First-principles data

Crystal, System, Theory, Remark, Core-level In 3d binding-energy shift (relative to its element's mean in the defect-free film) [eV]
amorphous InGaZnO₄, "In atom (with a share of the trapped electrons; neighbours O at 2.15, 2.21, 2.30 and 2.33 Å; nearest metal Zn at 2.58 Å; 1.74 Å from the defect) at an O vacancy (charge 0; the missing O was bonded to 2 In and 2 Zn; nearest metals In at 1.7 Å, Zn at 1.8 Å, In at 2.4 Å, Ga at 3.0 Å and Zn at 3.5 Å)", HSE06 ΔSCF on r2SCAN geometries, not checked against measurements; a learned potential made the glass; includes a lasting rearrangement of the glass, -0.80